crystal, symmetry, case, theory, remark, result
Ni15FeSb4, P4/mmm, -, r²SCAN + SOC, -, magnetic anisotropy constant -0.19 MJ/m³; magnetic anisotropy energy -0.047 meV per magnetic atom
Cmc21 Gd3GaO6(110) on C2/c Bi2Se3O10(100), -, -, r²SCAN+rVV10 with HSE06 band edges, 4f levels left out; this method missed its lab check, conduction offset (film less substrate) 2.75 eV
Au2B2Se3S, C2, -, r²SCAN, -, field gradient Vzz (Au) 21.4 ×10²¹ V/m²; field gradient's asymmetry (Au) 0.49; quadrupole coupling size (Au) 283 MHz; highest NQR line (Au) 147 MHz
InFe4Hf, F-43m, -, r²SCAN, -, universal anisotropy index 2.1
ZnMnSc4, P-1, -, r²SCAN, -, states at the Fermi level 0.90 per eV per atom
RuFeMgP2, I-4m2, -, r²SCAN, "The state that began with all its spins parallel has lost its moments, and lies 21 meV per spin above this order in r2SCAN, which is far less than parallel spins do in the model. So its spins don't follow the model, and none of these values can be relied on", Neel temperature 152 K; mean field temperature 255 K; magnon bandwidth 185 meV; fastest magnon speed 110 km/s
Gd2RbF7, Cmmm, -, r²SCAN + SOC, -, "orbital moments (spins along b, Gd) 0.015 μB; orbital moments (spins along a, Gd) 0.015 μB"
CoCrCaP2, I-4m2, -, r²SCAN + SOC, -, "orbital moments (spins along c, Co) 0.028 μB; orbital moments (spins along a, Co) 0.024 μB"
Bi2Ge3Se6, R3m, electrons as charge carriers, r²SCAN + SOC, "The undoped crystal's own electrons and holes change the coefficient by 10 μV/K or more up to 10²¹ per cm³ at 300 K, up to 10²¹ at 600 K and up to 10²¹ at 900 K, and the second set's often at heavier doping and lower temperature too. Those values hang on the overlap, and on giving electrons and holes the same relaxation time. r2SCAN can close a real gap. HSE06 gives these bands no gap", highest power factor over relaxation time (300 K) 0.015 ×10¹⁰ W/(m K² s); highest power factor over relaxation time (600 K) 0.68 ×10¹⁰ W/(m K² s); highest power factor over relaxation time (900 K) 1.1 ×10¹⁰ W/(m K² s)
Ti3B3N, Cmcm, -, r²SCAN, -, lowest plasmon 21.81 eV; width of hyperbolic range 0.00 eV
Rh2Ni6V, C2/m, -, r²SCAN + SOC, -, "orbital moments (spins along [1 0 0.35], V) -0.011 μB; orbital moments (spins along [1 0 0.35], Rh) 0.023 μB; orbital moments (spins along b, Rh) 0.023 μB"
PdNa2C2, P-3m1, -, HSE06 + SOC, -, undoped Seebeck coefficient with scattering by density of states (900 K) -847 μV/K
MnKH2Cl8, P-1, -, r²SCAN+U+rVV10, -, energy of formation -0.92 eV/atom
PZT 50/50 (Pb2ZrTiO6), P4mm, "titanium antisite on the zirconium site (TiZr), at the chemical potential limit most favorable to the defect", r²SCAN with HSE06 band edges, -, formation energy with Fermi level at valence band top (charge 0) -0.03 eV
Ga5IrSc2, I4/mmm, 193Ir nuclear gamma resonance (NGR) spectrum, r²SCAN, -, quadrupole splitting (Ir) 0.51 mm/s; field gradient Vzz (Ir) 3.34 ×10²¹ V/m²; field gradient's asymmetry (Ir) 0.00
Pt2Sr3Si4, C2/m, -, r²SCAN, -, field gradient Vzz (Pt) -28.5 ×10²¹ V/m²; field gradient's asymmetry (Pt) 0.72
AgCaSr, I4mm, -, r²SCAN, -, states at the Fermi level per eV per atom of its element (Sr 4d) 0.75; states at the Fermi level per eV per atom of its element (Ca 3d) 0.55; states at the Fermi level per eV per atom of its element (Ag 4d) 0.026
BaMnAgP, P4/nmm, -, r²SCAN + SOC, -, magnetic anisotropy constant 0.13 MJ/m³; magnetic anisotropy energy 0.079 meV per magnetic atom
CrFeMg30O32, Pmmm, "magnesium vacancy diffusion, ion charge: 2, path: the easiest that leads in all three directions", r²SCAN+U on a learned potential's paths, -, migration barrier in all three directions 2.27 eV
La3ONS2, C2/m, "oxygen antisite on the sulfur site (OS), 4i site, fractional coordinates 0.21, 0, 0.16, growth regime where this defect forms most readily", r²SCAN with HSE06 band edges, -, formation energy with Fermi level in mid gap 0.87 eV
OsCsOBr4, C2/m, -, r²SCAN+rVV10, -, quadrupole coupling size (Os) 783 MHz; highest NQR line (Os) 398 MHz
MnLa2CaO6, R-3, -, r²SCAN + SOC, -, magnetic anisotropy constant 0.048 MJ/m³; magnetic anisotropy energy 0.039 meV per magnetic atom
TaEuBa2O6, R-3, temperature: 300 K, r²SCAN, -, frequency below which heat is carried in 100 nm grains (50%) 107 cm-1; frequency below which heat is carried in 100 nm grains (90%) 334 cm-1
PtGdGe2, Immm, -, r²SCAN, -, field gradient Vzz (Pt) 7.35 ×10²¹ V/m²; field gradient's asymmetry (Pt) 0.93
AuCu2SiSe4, I-42m, 197Au nuclear gamma resonance (NGR) spectrum, r²SCAN, -, quadrupole splitting (Au) 1.07 mm/s; field gradient Vzz (Au) 10.1 ×10²¹ V/m²; field gradient's asymmetry (Au) 0.00
ReDy3O7, C222_1, -, r²SCAN, -, Neel temperature without 4f moments 55 K; mean field temperature without 4f moments 123 K; Curie Weiss temperature without 4f moments -96 K; magnon bandwidth 38 meV; fastest magnon speed 19 km/s; slowest magnon speed 5.8 km/s
Sm2Zn(SO4)2(TeO3)2, P-1, at 300 K, r²SCAN, -, median free path (heat carriers) 21 nm; median lifetime (heat carriers) 8.2 ps
La3Cu3Sb4, I-43d, -, GW (G0W0@r²SCAN), -, calculated band gap 0.56 eV
Bi3AsS6, Cmc2_1, -, r²SCAN + SOC, "The undoped crystal's own electrons and holes change the coefficient by 10 μV/K or more up to 10¹⁸ per cm³ at 900 K, and the second set's often at heavier doping and lower temperature too. Those values hang on the gap, and on giving electrons and holes the same relaxation time. r2SCAN usually makes a gap too narrow. HSE06 gives these bands a gap of 1.39 eV", undoped Seebeck coefficient (600 K) 19 μV/K
Nb4Fe2N, Fd-3m, "neutral Nb vacancy, site 16c at 0 0 0, Nb-rich", r²SCAN, "ends as Fe on Nb's site, 4.2 Å from a vacancy of Fe", change of net moment -1.8 μB
PtPdMg, P6_3/mmc, -, r²SCAN, -, field gradient Vzz (Pt) -6.79 ×10²¹ V/m²; field gradient's asymmetry (Pt) 0.00
copper mercury iodide (Cu2HgI4), P-42m, -, r²SCAN+rVV10, -, field gradient Vzz (Hg) -1.95 ×10²¹ V/m²; field gradient's asymmetry (Hg) 0.00